{"formula": "FePtSe", "sg": "P-3m1, #164", "xc": "PBEsol+DMFT", "largest screened d-shell local moment in the paramagnetic phase [μB]": 2.091, "largest instantaneous d-shell magnetic moment [μB]": 2.530}
{"formula": "Ba2NiLi3Si2", "sg": "P3m1, #156", "xc": "DFT (PBEsol)", "formation energy from the elements [eV/atom]": -0.3}